Simulation summary

* AlGaBN₃ (Cmc2₁), neutral native N interstitial, 24 atoms/cell: PBEsol total spin magnetic moment of the cell 1 μ_B, maximum atom-resolved spin moment 0.219 μ_B
* La2TaNbO8 (P2), P substituting for O (site 1 of 4), 12.5% P: AM05 total spin magnetic moment of the cell 1 μ_B, maximum atom-resolved spin moment 0.345 μ_B